compound, space group, functional, remark, result
Nb5Ge3, I4/mcm, r2SCAN, -, interband ε2 (3 eV) 16; interband ε2 (5 eV) 12
Ba4RhO, Cmcm, r2SCAN, -, states at the Fermi level per eV per atom of its element (Ba 5d) 0.51; states at the Fermi level per eV per atom of its element (Rh 4d) 0.19; states at the Fermi level per eV per atom of its element (O 2p) 0.053
SrCaCr(PO4)2, P-1, HSE06, -, calculated least direct gap 4.96 eV
CsRb2AgS2, Pnnm, r²SCAN+rVV10, -, calculated least direct gap 2.84 eV
ZnScGaO4, R3m, r2SCAN, -, nearest neighbours (Ga–O) 1.89 Å; nearest neighbours (Zn–O) 1.96 Å; nearest neighbours (Sc–O) 2.13 Å
CsRb2MoCl6, Pmmn, r²SCAN+U+rVV10, -, energy above hull 41 meV/atom; density 2.83 g/cm³
Pd2PtBi6, P-31m, r²SCAN+rVV10, -, reflectance (450 nm) 70 %; reflectance (550 nm) 69 %; reflectance (633 nm) 70 %; reflectance (650 nm) 71 %
La2Ni4InGa, P-3m1, r2SCAN, -, states at the Fermi level per eV per atom of its element (Ga 4p) 0.58
MgAg8In2, C2/m, r2SCAN, -, elastic constant (C46) -0.5 GPa
AgOsF6, R-3, r²SCAN shifted to the HSE06 gap, -, refractive index at long wavelengths 1.75; electronic permittivity 3.05; refractive index at 589 nm 1.83; birefringence at long wavelengths 0.053; birefringence at 589 nm 0.077; Abbe number 7.9
quadruple perovskite HoCu3Mn4O12, -, HSE06, 4f levels left out, calculated band gap 0.00 eV
Ti2Fe3Pt4, C2/m, r2SCAN, -, energy of formation -0.61 eV per atom
titanium monosulfide (TiS), Pnma, r2SCAN, -, resistivity times mean free path along worst axis 38.9 ×10⁻¹⁶ Ω m²
V4RuGa, P4/mmm, r2SCAN, -, elastic constant (C11) 353 GPa; elastic constant (C12) 110 GPa; elastic constant (C13) 126 GPa; elastic constant (C33) 257 GPa; elastic constant (C44) 127 GPa; elastic constant (C66) 112 GPa
Ca2MnSbO6, P21/m, r²SCAN+U, -, elastic constant (C46) 4.0 GPa
LiUBrF4, C2/m, r²SCAN+U shifted to the HSE06 gap, -, refractive index at 589 nm (along b) 1.58; refractive index at 589 nm (perpendicular to the ab plane) 1.70; refractive index at 589 nm (along a) 1.75